Calculated properties

Sc3Cu4Si4 (Immm) (temperature: 1200) was studied in PET-MAD, by classical dynamics, where its mean linear thermal expansion coefficient from 300 to 1200 K by molecular dynamics with a universal interatomic potential equals 15.5 ppm/K.
Ba2YFeO5 (P2_1/c) was studied in r²SCAN, where its largest atom-resolved magnetic moment equals 3.61 μB, its saturation magnetisation μ_0M_s equals 0.00 T and its energetic preference for ferromagnetism over the lowest-lying alternative ordering equals -6 meV per magnetic atom.
Within r²SCAN, NiSc8Al7F48 (R-3) (remark: the magnetic order is undecided) is found to have a total magnetic moment per atom of 0.0 μB per atom.
Na2Sn(SeO4)2 (R-3m) was studied in r²SCAN, where its total magnetic moment per atom equals 0.0 μB per atom.